Calculated properties

Crystal  System  Functional  Remark  Lower limit of the common logarithm of the Mo(110)-to-SiO₂ uptake-rate ratio at 150 °C  Lower limit of the common logarithm of the Mo(110)-to-SiO₂ uptake-rate ratio at 250 °C  Lower limit of the common logarithm of the Mo(110)-to-SiO₂ uptake-rate ratio at 350 °C  Upper limit of log10 of the uptake rate on Mo(110) over that on SiO₂ at 150 °C  Upper limit of log10 of the uptake rate on Mo(110) over that on SiO₂ at 250 °C  Upper limit of log10 of the uptake rate on Mo(110) over that on SiO₂ at 350 °C
pristine Mo(110) compared to a-SiO₂ with a surface OH density of 4.1 per nm²  initial uptake of tricarbonyl(cycloheptatriene)molybdenum after the inhibitor butanal (100 Pa; a layer with a one-molecule gap in each cell wherever it stays), at 10 Pa precursor  transition-state theory on rev-vdW-DF2//r2SCAN+rVV10 (no better than guessing on published processes)  this method missed its lab check on sticking probabilities; first steps on ideal surfaces, not a film's selectivity; one patch of a glass that a learned potential made; the limits are for a further step that takes 1 s or no time; the slab has a lower form; this approach missed its lab check on selectivity; uptake on Mo(110) is rough; uptake on SiO2 may be too low  -31.3  -25.9  -22.2  -29.5  -22.0  -16.9